First-principles data

AlAs (F-43m), knocked-on arsenic atom, primary knock-on atom with 4 bonds to aluminum, 0 K simulation cell of 144 atoms, launched roughly 3° off [-1-1-1] and 3° from head-on toward a bonded neighbor, launch line passing 0.1 Å from the aluminum atom 2.5 Å ahead
functional: r2SCAN molecular dynamics
remark: not checked against measurements; from the kinematics of one head-on collision with a free atom
kinematic threshold energy Eth of incident H ions for any lasting lattice damage: 218 eV
kinematic threshold energy Eth of incident He ions for any lasting lattice damage: 59.2 eV
kinematic threshold energy Eth of incident B ions for any lasting lattice damage: 25.9 eV
kinematic threshold energy Eth of incident F ions for any lasting lattice damage: 17.7 eV
kinematic threshold energy Eth of incident Ar ions for any lasting lattice damage: 12.6 eV
kinematic threshold energy Eth of incident As ions for any lasting lattice damage: 11.4 eV

MoS2, recoiling Mo atom, 2H polytype, bonded to 6 S, 150-atom cell at 0 K, at r2SCAN+rVV10's lattice, kicked along [-1 0.73 0.27 -0.02], 55° from pointing at a bonded neighbour, on a line that passes 0.8 Å from the Mo atom 3.1 Å ahead
functional: r2SCAN molecular dynamics
remark: not checked against measurements; from the kinematics of one head-on collision with a free atom
kinematic threshold energy Eth of incident H ions for any lasting lattice damage: 996 eV
kinematic threshold energy Eth of incident He ions for any lasting lattice damage: 267 eV
kinematic threshold energy Eth of incident B ions for any lasting lattice damage: 113 eV
kinematic threshold energy Eth of incident F ions for any lasting lattice damage: 74.3 eV
kinematic threshold energy Eth of incident Ar ions for any lasting lattice damage: 49.4 eV
kinematic threshold energy Eth of incident As ions for any lasting lattice damage: 41.6 eV

WSe2, knocked-on tungsten atom, 2H, bonded to 6 Se, 150-atom periodic cell, 0 K, lattice optimised with r2SCAN+rVV10, four-index PKA direction [-1 0.5 0.5 0.29], 24° from the closest bond, path 1.0 Å from the Se atom lying 2.3 Å ahead
functional: r2SCAN molecular dynamics
remark: not checked against measurements; from the kinematics of one head-on collision with a free atom
kinematic threshold energy Eth of incident H ions for any lasting lattice damage: 1580 eV
kinematic threshold energy Eth of incident He ions for any lasting lattice damage: 410 eV
kinematic threshold energy Eth of incident B ions for any lasting lattice damage: 163 eV
kinematic threshold energy Eth of incident F ions for any lasting lattice damage: 101 eV
kinematic threshold energy Eth of incident Ar ions for any lasting lattice damage: 58.3 eV
kinematic threshold energy Eth of incident As ions for any lasting lattice damage: 41.6 eV